{"formula": "amorphous LaAlO3", "case": "reaction La-O + NH3 → La-NH2 + H-O of one molecule with one La-O bond, at one 2.79 Å bond picked for a low transition state, with the attacked La bonded to 6 O, and the leaving O to 4 La at angles of 87°, 127° and 130° to the bond", "xc": "r2SCAN+rVV10", "remark": "this method missed its lab check on reaction energies; a learned potential made the glass; other bonds change too; the search is unsure in glasses with a metal; the attacked bond doesn't fully break", "reaction energy relative to the gas-phase molecule and the pristine glass (negative = exothermic) [eV]": -0.51}
{"formula": "the reaction CH2NH* → CHNH* + H* on Al-terminated RuAl(100)", "xc": "r2SCAN+rVV10//rev-vdW-DF2", "remark": "not checked against measurements", "ΔE of reaction with adsorbates at infinite separation [eV]": 0.39}